interface between amorphous Sc₀.₇Nb₀.₃O₁.₈ and Si
functional: dielectric-dependent PBE0
remark: a learned potential made the glass; this method failed its lab check
calculated insulator gap: 5.448 eV

interface between amorphous Sc₀.₇Si₀.₃O₁.₄₁N₀.₁₆ and GaN
functional: dielectric-dependent PBE0
remark: a learned potential made the glass
calculated insulator gap: 5.893 eV

interface between amorphous Al₀.₉Mg₀.₁O₁.₄₅ and GaN
functional: dielectric-dependent PBE0
remark: a learned potential made the glass
calculated insulator gap: 7.085 eV

interface between amorphous Hf₀.₂Si₀.₈O₂ and Si
functional: dielectric-dependent PBE0
remark: a learned potential made the glass; this method failed its lab check
calculated insulator gap: 8.956 eV

interface between amorphous Ti₀.₇Mg₀.₃O₁.₀₃N₀.₄₄ and GaN
functional: dielectric-dependent PBE0
remark: a learned potential made the glass
calculated insulator gap: 3.474 eV

interface between amorphous Al₀.₈La₀.₂O₁.₅ and 4H-SiC
functional: dielectric-dependent PBE0
remark: a learned potential made the glass
calculated insulator gap: 6.725 eV

interface between amorphous Hf₀.₂Si₀.₈O₂ and InGaAs₂
functional: dielectric-dependent PBE0
remark: a learned potential made the glass; this method failed its lab check
calculated insulator gap: 8.956 eV

amorphous Sc0.7Nb0.3O1.8 on GaN
functional: dielectric-dependent PBE0
remark: a learned potential made the glass
calculated insulator gap: 5.448 eV

interface between amorphous Er₀.₅Si₀.₅O₁.₂₇N₀.₃₂ and ML MoS₂
functional: dielectric-dependent PBE0
remark: a learned potential made the glass; this method failed its lab check; 4f levels left out
calculated insulator gap: 5.668 eV

interface between amorphous Lu₀.₈Hf₀.₂O₁.₆ and GaN
functional: dielectric-dependent PBE0
remark: a learned potential made the glass
calculated insulator gap: 5.814 eV

interface between amorphous AlBO₃ and InGaP₂
functional: dielectric-dependent PBE0
remark: a learned potential made the glass; this method failed its lab check
calculated insulator gap: 8.479 eV

interface between amorphous Sc₀.₇Mg₀.₃O₁.₃₅ and SiGe₃
functional: dielectric-dependent PBE0
remark: a learned potential made the glass; this method failed its lab check
calculated insulator gap: 5.845 eV

interface between amorphous Si₀.₈Ge₀.₂O₁.₇₁N₀.₁₉ and 4H-SiC
functional: dielectric-dependent PBE0
remark: a learned potential made the glass
calculated insulator gap: 7.502 eV

interface between amorphous Ca₀.₈Ti₀.₂O₁.₂ and 4H-SiC
functional: dielectric-dependent PBE0
remark: a learned potential made the glass
calculated insulator gap: 5.394 eV

interface between amorphous Sc₀.₈Tm₀.₂O₁.₀₉N₀.₂₇ and GaN
functional: dielectric-dependent PBE0
remark: a learned potential made the glass; 4f levels left out
calculated insulator gap: 4.238 eV

interface between amorphous Si₀.₉Al₀.₁O₀.₇₈N₀.₇₈ and 4H-SiC
functional: dielectric-dependent PBE0
remark: a learned potential made the glass
calculated insulator gap: 6.268 eV

interface between amorphous Ba₀.₅Ge₀.₅O₁.₀₉N₀.₂₇ and GaN
functional: dielectric-dependent PBE0
remark: a learned potential made the glass
calculated insulator gap: 4.775 eV

amorphous Be0.9Mg0.1O1 on 4H-SiC
functional: dielectric-dependent PBE0
remark: a learned potential made the glass
calculated insulator gap: 7.917 eV

interface between amorphous Ga₀.₉Ti₀.₁O₁.₅₅ and InAlAs₂
functional: dielectric-dependent PBE0
remark: a learned potential made the glass; this method failed its lab check
calculated insulator gap: 4.838 eV

interface between amorphous Ta₀.₉Al₀.₁O₂.₀₆N₀.₂₃ and 4H-SiC
functional: dielectric-dependent PBE0
remark: a learned potential made the glass
calculated insulator gap: 4.962 eV

interface between amorphous SiN₁.₀₄O₀.₄₄ and Ga₂AsP
functional: dielectric-dependent PBE0
remark: a learned potential made the glass; this method failed its lab check
calculated insulator gap: 5.788 eV

interface between amorphous MgO and GaSb
functional: dielectric-dependent PBE0
remark: a learned potential made the glass; this method failed its lab check
calculated insulator gap: 5.660 eV

interface between amorphous Dy₀.₈Mg₀.₂O₁.₄ and InP
functional: dielectric-dependent PBE0
remark: a learned potential made the glass; this method failed its lab check; 4f levels left out
calculated insulator gap: 5.422 eV

amorphous Mg0.7La0.3O1.15 on 4H-SiC
functional: dielectric-dependent PBE0
remark: a learned potential made the glass
calculated insulator gap: 5.375 eV

interface between amorphous Si₀.₂Ti₀.₈O₂ and 4H-SiC
functional: dielectric-dependent PBE0
remark: a learned potential made the glass
calculated insulator gap: 5.254 eV

amorphous Ta2O5 on Si3Ge
functional: dielectric-dependent PBE0
remark: a learned potential made the glass; this method failed its lab check
calculated insulator gap: 5.679 eV

amorphous Ta0.9Sr0.1O2.35 on GaN
functional: dielectric-dependent PBE0
remark: a learned potential made the glass
calculated insulator gap: 5.733 eV

interface between amorphous Ti₀.₇Sc₀.₃O₁.₅₉N₀.₁₈ and ML MoS₂
functional: dielectric-dependent PBE0
remark: a learned potential made the glass; this method failed its lab check
calculated insulator gap: 4.103 eV

interface between amorphous Hf₀.₉In₀.₁O₁.₉₅ and Si
functional: dielectric-dependent PBE0
remark: a learned potential made the glass; this method failed its lab check
calculated insulator gap: 5.701 eV

interface between amorphous Al₀.₈Ti₀.₂O₁.₆ and Si₃Ge
functional: dielectric-dependent PBE0
remark: a learned potential made the glass; this method failed its lab check
calculated insulator gap: 6.313 eV

interface between amorphous Sr₀.₇P₀.₃O₀.₈₈N₀.₃₈ and GaN
functional: dielectric-dependent PBE0
remark: a learned potential made the glass
calculated insulator gap: 4.434 eV

interface between amorphous ZrO₂ and Ge
functional: dielectric-dependent PBE0
remark: a learned potential made the glass; this method failed its lab check
calculated insulator gap: 5.448 eV